InGaZnO4 (amorphous), In atom (neighbours O at 2.10, 2.10, 2.12, 2.15 and 2.18 Å; nearest metal In at 3.19 Å; 4.06 Å from the defect) at interstitial H (charge 0; as H on metal; nearest metals Zn at 2.0 Å, Ga at 2.5 Å, Zn at 2.6 Å, Ga at 2.8 Å and Ga at 3.2 Å) by LAK on r2SCAN geometries (remark: a learned potential made the glass; the structure isn't a minimum in HSE06; the isotropic part lacks core polarization; this form is never the stable one in HSE06) → a_iso(¹¹⁵In) 38.4 MHz, ¹¹⁵In hyperfine coupling tensor principal component (smallest in magnitude) 31.5 MHz, second-strongest principal hyperfine coupling to the indium-115 nucleus 31.9 MHz, A_max(¹¹⁵In) (hyperfine principal value of largest magnitude) 51.8 MHz